Computed values

reaction Ru(Me-amd)2(CO)2* → Ru(Me-amd)2(CO)* + CO* on Ru(10-15) precovered with 1.8 Me-amd per nm², 1.69 nm² cell, Me-amd: N,N'-dimethylacetamidinate
functional: harmonic transition-state theory on r2SCAN+rVV10//rev-vdW-DF2
remark: the same calculation in rev-vdW-DF2 missed its lab check on clean surfaces' barriers; may be too fast, as any rise to the separated fragments isn't counted
base-10 logarithm of the forward reaction rate constant in s⁻¹ at 200 °C: 6.5
base-10 logarithm of the forward reaction rate constant in s⁻¹ at 300 °C: 7.5
base-10 logarithm of the forward reaction rate constant in s⁻¹ at 400 °C: 8.3

elementary step CH₃CH(CH₃)CH(CH₃)CH₃* → CH₃CH(CH₃)C(CH₃)CH₃* + H* at the Al/Ru-terminated (110) surface of RuAl
functional: harmonic transition-state theory on optB88-vdW//rev-vdW-DF2
remark: the same calculation in rev-vdW-DF2 missed its lab check on barriers
base-10 logarithm of the forward reaction rate constant in s⁻¹ at 200 °C: 2.5
base-10 logarithm of the forward reaction rate constant in s⁻¹ at 300 °C: 4.3
base-10 logarithm of the forward reaction rate constant in s⁻¹ at 400 °C: 5.5
log10 of the reverse reaction rate per site in s⁻¹ at unit coverages and 300 °C: 7.5
base-10 logarithm of the reactive sticking coefficient at 300 °C: -4.7

reaction Co(acac)2* → Co(CH3C(O)CHC(CH2)O)(acac)* + H* on Co/Si-terminated CoSi(100) precovered with 10.2 H per nm², 1.56 nm² cell, acac: acetylacetonate
functional: harmonic transition-state theory on optB88-vdW//rev-vdW-DF2
remark: the same calculation in rev-vdW-DF2 missed its lab check on clean surfaces' barriers; may be too fast, as any rise to the separated fragments isn't counted
base-10 logarithm of the forward reaction rate constant in s⁻¹ at 200 °C: -2.5
base-10 logarithm of the forward reaction rate constant in s⁻¹ at 300 °C: 0.0
base-10 logarithm of the forward reaction rate constant in s⁻¹ at 400 °C: 1.8
log10(reaction probability per collision from the gas) at 300 °C, site blocking by the layer ignored: -5.3

IrCl₃(ads) → IrCl₂(ads) + Cl(ads) on Ir(111) at a CO precoverage of 7.8 nm⁻², lateral cell area: 1.03 nm²
functional: harmonic transition-state theory on r2SCAN+rVV10//rev-vdW-DF2
remark: the same calculation in rev-vdW-DF2 missed its lab check on clean surfaces' barriers; the layer rearranges into a higher form than its reference, and a lower one may exist; may be too fast, as any rise to the separated fragments isn't counted
base-10 logarithm of the forward reaction rate constant in s⁻¹ at 200 °C: 7.0
base-10 logarithm of the forward reaction rate constant in s⁻¹ at 300 °C: 8.0
base-10 logarithm of the forward reaction rate constant in s⁻¹ at 400 °C: 8.6
log10(reaction probability per collision from the gas) at 300 °C, site blocking by the layer ignored: 0.0

SiCl₂F₂(ads) → SiCl₂F(ads) + F(ads) on clean Si-terminated ZrSi₂(021), axes c < a < b
functional: harmonic transition-state theory on optB88-vdW//rev-vdW-DF2
remark: the same calculation in rev-vdW-DF2 missed its lab check on barriers; DFT didn't follow the whole path
base-10 logarithm of the forward reaction rate constant in s⁻¹ at 200 °C: 6.0
base-10 logarithm of the forward reaction rate constant in s⁻¹ at 300 °C: 6.9
base-10 logarithm of the forward reaction rate constant in s⁻¹ at 400 °C: 7.6
log10 of the reverse reaction rate per site in s⁻¹ at unit coverages and 300 °C: -0.6
base-10 logarithm of the reactive sticking coefficient at 300 °C: -6.1

CH₃N(CH₃)CH₂CH₂NCH(a) → CH₃N(CH₃)CH₂CH₂N(a) + CH(a) at the Al-terminated Ni₂Al₃(10-11) surface
functional: harmonic transition-state theory on RPBE//rev-vdW-DF2
base-10 logarithm of the forward reaction rate constant in s⁻¹ at 200 °C: 0.7
base-10 logarithm of the forward reaction rate constant in s⁻¹ at 300 °C: 2.9
base-10 logarithm of the forward reaction rate constant in s⁻¹ at 400 °C: 4.5
log10 of the reverse reaction rate per site in s⁻¹ at unit coverages and 300 °C: -10.5

the reaction Hf(NH)I2* + H* → Hf(NH)I* + HI* on Hf/N-terminated HfN(100)
functional: harmonic transition-state theory on RPBE//rev-vdW-DF2
remark: a lower minimum lies just before the saddle; the saddle is mainly another motion than the bond's breaking; a reactant or product has no intact minimum
log₁₀(k1/s⁻¹), forward step, per site with θ = 1 for each adsorbed reactant, T = 200 °C: -18.1
log₁₀(k1/s⁻¹), forward step, per site with θ = 1 for each adsorbed reactant, T = 300 °C: -12.5
log₁₀(k1/s⁻¹), forward step, per site with θ = 1 for each adsorbed reactant, T = 400 °C: -8.5

reaction SiH2Cl2* → SiHCl2* + H* on Si-terminated PtSi(011) (axes b < a < c) precovered with 4.4 PF3 per nm², lateral cell area: 1.58 nm²
functional: harmonic transition-state theory on optB88-vdW//rev-vdW-DF2
remark: the same calculation in rev-vdW-DF2 missed its lab check on clean surfaces' barriers; the layer has a lower arrangement that the search missed; the barrier may be too high, as the path starts above the reactants' lowest state; the layer rearranges into a higher form than its reference, and a lower one may exist; the search may have missed a lower arrangement of the layer
base-10 logarithm of the forward reaction rate constant in s⁻¹ at 200 °C: 2.6
base-10 logarithm of the forward reaction rate constant in s⁻¹ at 300 °C: 4.2
base-10 logarithm of the forward reaction rate constant in s⁻¹ at 400 °C: 5.3
log10(reaction probability per collision from the gas) at 300 °C, site blocking by the layer ignored: -8.7

dissociation of adsorbed SiHCl₃ into adsorbed SiHCl₂ and Cl on Rh(100)
functional: harmonic transition-state theory on rev-vdW-DF2
remark: this method missed its lab check on barriers; it probably has a faster way to split; further bonds break past the saddle
base-10 logarithm of the forward reaction rate constant in s⁻¹ at 200 °C: 11.3
base-10 logarithm of the forward reaction rate constant in s⁻¹ at 300 °C: 11.5
base-10 logarithm of the forward reaction rate constant in s⁻¹ at 400 °C: 11.6
log10 of the reverse reaction rate per site in s⁻¹ at unit coverages and 300 °C: -6.4
base-10 logarithm of the reactive sticking coefficient at 300 °C: -0.1

the reaction Ni(dmap)2* → Ni(CH3N(CH3)CH2C(CH3)O)(dmap)* + H* on Al/Ni-terminated NiAl(110) precovered with 7.3 CH3 per nm², 1.64 nm² cell, dmap: 1-dimethylamino-2-propoxide
functional: harmonic transition-state theory on RPBE//rev-vdW-DF2
remark: may be too fast, as any rise to the separated fragments isn't counted; the reactant is unbound in this method, so this means little
base-10 logarithm of the forward reaction rate constant in s⁻¹ at 200 °C: -7.4
base-10 logarithm of the forward reaction rate constant in s⁻¹ at 300 °C: -3.8
base-10 logarithm of the forward reaction rate constant in s⁻¹ at 400 °C: -1.3

reaction MoF₆* + B* → MoF₅* + BF* on Mo(321) precovered with 16.2 B per nm², lateral cell area: 1.11 nm²
functional: harmonic transition-state theory on optB88-vdW//rev-vdW-DF2
remark: the same calculation in rev-vdW-DF2 missed its lab check on clean surfaces' barriers; the search may have missed a lower arrangement of the layer; may be too fast, as any rise to the separated fragments isn't counted
log₁₀(k1/s⁻¹), forward step, per site with θ = 1 for each adsorbed reactant, T = 200 °C: 0.6
log₁₀(k1/s⁻¹), forward step, per site with θ = 1 for each adsorbed reactant, T = 300 °C: 2.9
log₁₀(k1/s⁻¹), forward step, per site with θ = 1 for each adsorbed reactant, T = 400 °C: 4.5

SiHCl₃* → SiHCl₂* + Cl* on Ni/Si-terminated NiSi(111) with 2.6 preadsorbed PF₃ per nm², lateral cell area: 1.16 nm²
functional: harmonic transition-state theory on rev-vdW-DF2
remark: this method missed its lab check on clean surfaces' barriers; the layer rearranges into a higher form than its reference, and a lower one may exist; the saddle is mainly another motion than the bond's breaking
base-10 logarithm of the forward reaction rate constant in s⁻¹ at 200 °C: 5.0
base-10 logarithm of the forward reaction rate constant in s⁻¹ at 300 °C: 6.2
base-10 logarithm of the forward reaction rate constant in s⁻¹ at 400 °C: 7.0
log10 of the reverse reaction rate per site in s⁻¹ at unit coverages and 300 °C: -4.8
log10(reaction probability per collision from the gas) at 300 °C, site blocking by the layer ignored: -7.0

the reaction cyclo[CCCHCHCHCH]* → cyclo[CCCCHCHCH]* + H* on Si/Ti-terminated Ti5Si3(0001)
functional: harmonic transition-state theory on rev-vdW-DF2
remark: this method missed its lab check on barriers; the program warned about an electronic state
base-10 logarithm of the forward reaction rate constant in s⁻¹ at 200 °C: 1.5
base-10 logarithm of the forward reaction rate constant in s⁻¹ at 300 °C: 3.4
base-10 logarithm of the forward reaction rate constant in s⁻¹ at 400 °C: 4.8
log10 of the reverse reaction rate per site in s⁻¹ at unit coverages and 300 °C: -4.2

the reaction Sc(MeCp)* → Sc* + (MeCp)* on Sc/Si-terminated ScSi(010) (axes c < a < b)
functional: harmonic transition-state theory on rev-vdW-DF2
remark: this method missed its lab check on barriers; the saddle has no imaginary mode on a rigid slab; DFT didn't follow the whole path
base-10 logarithm of the forward reaction rate constant in s⁻¹ at 200 °C: 0.5
base-10 logarithm of the forward reaction rate constant in s⁻¹ at 300 °C: 2.5
base-10 logarithm of the forward reaction rate constant in s⁻¹ at 400 °C: 3.9
log10 of the reverse reaction rate per site in s⁻¹ at unit coverages and 300 °C: 8.9

the reaction H2* → 2 H* on Si-terminated IrSi(011) (axes b < a < c) precovered with 7.6 Si per nm², 1.57 nm² cell
functional: harmonic transition-state theory on r2SCAN+rVV10//rev-vdW-DF2
remark: the same calculation in rev-vdW-DF2 missed its lab check on clean surfaces' barriers
base-10 logarithm of the forward reaction rate constant in s⁻¹ at 200 °C: 7.9
base-10 logarithm of the forward reaction rate constant in s⁻¹ at 300 °C: 8.2
base-10 logarithm of the forward reaction rate constant in s⁻¹ at 400 °C: 8.4
log10 of the reverse reaction rate per site in s⁻¹ at unit coverages and 300 °C: 0.8
base-10 logarithm of the reactive sticking coefficient at 300 °C: -3.3

HBr* → Br* + H* elementary step on the (110) facet of ZrAl₃ in the D0₂₃ structure (Al termination)
functional: harmonic transition-state theory on optB88-vdW//rev-vdW-DF2
remark: the same calculation in rev-vdW-DF2 missed its lab check on barriers
base-10 logarithm of the forward reaction rate constant in s⁻¹ at 200 °C: 12.1
base-10 logarithm of the forward reaction rate constant in s⁻¹ at 300 °C: 12.2
base-10 logarithm of the forward reaction rate constant in s⁻¹ at 400 °C: 12.2
log10 of the reverse reaction rate per site in s⁻¹ at unit coverages and 300 °C: -3.8
base-10 logarithm of the reactive sticking coefficient at 300 °C: -0.1

the reaction Al(CH3CH(CH2)CH3)* + H* → Al* + CH3CH(CH3)CH3* on Al/Cu-terminated θ-CuAl2(101)
functional: harmonic transition-state theory on optB88-vdW//rev-vdW-DF2
remark: the same calculation in rev-vdW-DF2 missed its lab check on barriers
log₁₀(k1/s⁻¹), forward step, per site with θ = 1 for each adsorbed reactant, T = 200 °C: -3.9
log₁₀(k1/s⁻¹), forward step, per site with θ = 1 for each adsorbed reactant, T = 300 °C: -0.9
log₁₀(k1/s⁻¹), forward step, per site with θ = 1 for each adsorbed reactant, T = 400 °C: 1.2
log10 of the reverse reaction rate per site in s⁻¹ at unit coverages and 300 °C: -2.3

cyclo[C(CH)CHCHCHCH]* → cyclo[C(C)CHCHCHCH]* + H* over Si-terminated HfSi(210) in the b < c < a axis setting
functional: harmonic transition-state theory on RPBE//rev-vdW-DF2
base-10 logarithm of the forward reaction rate constant in s⁻¹ at 200 °C: 5.2
base-10 logarithm of the forward reaction rate constant in s⁻¹ at 300 °C: 6.6
base-10 logarithm of the forward reaction rate constant in s⁻¹ at 400 °C: 7.6
log10 of the reverse reaction rate per site in s⁻¹ at unit coverages and 300 °C: 8.4

reaction Ni(CH2CHCH2)(Cp)* → Ni(CH2CHCH2)* + (Cp)* on Ni-terminated δ-Ni2Si(100) (axes b < a < c) precovered with 3.8 Cl per nm², lateral cell area: 1.05 nm²
functional: harmonic transition-state theory on r2SCAN+rVV10//rev-vdW-DF2
remark: the same calculation in rev-vdW-DF2 missed its lab check on clean surfaces' barriers; the layer rearranges into a higher form than its reference, and a lower one may exist; close to its periodic image, so may depend on the cell's size; DFT didn't follow the whole path; may be too fast, as any rise to the separated fragments isn't counted
base-10 logarithm of the forward reaction rate constant in s⁻¹ at 200 °C: 7.6
base-10 logarithm of the forward reaction rate constant in s⁻¹ at 300 °C: 8.6
base-10 logarithm of the forward reaction rate constant in s⁻¹ at 400 °C: 9.3
log10(reaction probability per collision from the gas) at 300 °C, site blocking by the layer ignored: 0.0